crystal & system & method & remark & result \\
\hline
t-HfO₂ (110) slab in vacuum (P42/nmc, 6 cation layers) & indexed on a 3.6 × 3.6 × 5.2 Å cell, with 1 × (O replaced by 2 Cl) on each face per 26 Å² cell & r2SCAN+rVV10 & not checked against measurements; the film left that phase as it relaxed, and what it became depends on the search; the k-mesh can miss a band edge & ionisation energy (mean of both faces) 8.32 eV; electron affinity (mean of both faces) 4.81 eV; calculated band gap (counting any surface states) 3.51 eV \\
free-standing (101) slab of polar orthorhombic (Pca21) ZrO₂ with 8 cation layers & polar axis c, with 4 H2O taken up on each face per 37 Å² cell & r2SCAN+rVV10 & the same calculation in HSE06 missed its lab check; it may have no barrier to the lower form; some molecules are loosely bound and turn easily; sensitive to the arrangement of H; only metastable; the k-mesh can miss a band edge & ionisation energy (from the bulk band edge, polarization's positive face) 4.62 eV; ionisation energy (from the bulk band edge, polarization's negative face) 7.52 eV \\
unsupported (010) nanosheet comprising 6 cationic layers of m-Hf₀.₅Zr₀.₅O₂ (P21/c) & Hf and Zr in alternate planes, with 1 NH3 taken up on each face per 27 Å² cell & one-shot HSE06 on r2SCAN+rVV10 orbitals and geometries & this method missed its lab check; sensitive to the arrangement of H; the k-mesh can miss a band edge & ionisation energy (from the bulk band edge, face with the higher vacuum level) 7.40 eV; ionisation energy (from the bulk band edge, face with the lower vacuum level) 7.36 eV \\
(110)-cut slab of B1-ZnO (Fm-3m) with 16 cationic layers and vacuum on both sides & bare & r2SCAN+rVV10 & not checked against measurements; the k-mesh can miss a band edge & ionisation energy (mean of both faces) 5.30 eV; electron affinity (mean of both faces) 4.66 eV; calculated band gap (counting any surface states) 0.64 eV \\